amorphous Si$_{3}$N$_{4}$ substrate covered with NH$_{2}$ at 4.3 per nm² and NH at 4.3 per nm², etch step (*N)Si(OH)3 + H2O(g) → *NH + Si(OH)4(g) (H2O breaking the last Si-N back bond, with a neighbouring group of the surface as the proton's relay; once the site has reacted with 2 H2O), at the Si that starts bonded to O at 1.63, O at 1.64, O at 1.64 and N at 1.71 Å, whose 1.71 Å bond breaks, 1.16 nm² cell | r2SCAN+rVV10 (remark: its edge-sharing tetrahedra may be unusually reactive; one patch of a glass that a learned potential made; one site of one small amorphous model; the surface is metastable, as it has a lower form) | calculated HOMO–LUMO gap of the thin slab after the step (including surface states, any gaseous product removed) 3.66 eV
amorphous SiO2 with 1.4 free OH per nm², etch step (*O)3SiF + HF(g) + H2O(g) → (*O)2SiF2 + *OH + H2O(g) (HF breaking the Si-O back bond, with H2O as the proton's relay), at the Si that starts bonded to F at 1.58, O at 1.63, O at 1.63 and O at 1.65 Å, whose 1.65 Å bond breaks, 1.45 nm² cell | HSE06-D3(BJ)//r2SCAN+rVV10 (remark: one patch of a glass that a learned potential made; one site of one small amorphous model; the surface is metastable, as it has a lower form) | calculated initial thin-slab band gap including surface states 6.94 eV | position of the slab's highest filled level prior to reaction, with the vacuum level set to zero -8.98 eV | energy of the lowest unoccupied state of the initial slab, referenced to vacuum -2.03 eV
Ge(111), with one H on each top Ge atom, etch step (*Ge)GeBr3 + HCl(g) → *GeH + GeBr3Cl(g) (HCl breaking the last Ge-Ge back bond), 1.25 nm² cell | HSE06-D3(BJ)//r2SCAN+rVV10 (remark: its k-points omit Γ, so the gap may be too wide) | calculated initial thin-slab band gap including surface states 1.82 eV | position of the slab's highest filled level prior to reaction, with the vacuum level set to zero -5.46 eV | energy of the lowest unoccupied state of the initial slab, referenced to vacuum -3.64 eV | calculated thin-slab bandgap (transition state, surface states included) 0.97 eV | calculated HOMO–LUMO gap of the thin slab after the step (including surface states, any gaseous product removed) 1.82 eV | highest occupied energy level of the slab relative to vacuum after the reaction step and removal of any gaseous product -4.88 eV
hydrogen-passivated Si(100)-2×1 surface with one hydrogen atom on each dimer atom, etch step (*Si)2(*SiH)SiH + F2(g) → (*Si)(*SiH)SiHF + *SiF (F2 breaking the Si-Si back bond; doped with P; P in place of a subsurface Si, two bonds from the site), 1.18 nm² cell | HSE06-D3(BJ)//r2SCAN+rVV10 (remark: a state is metallic, and so sensitive to the k-mesh; its electronic state is in doubt; its k-points omit Γ, so the gap may be too wide) | calculated initial thin-slab band gap including surface states 0.00 eV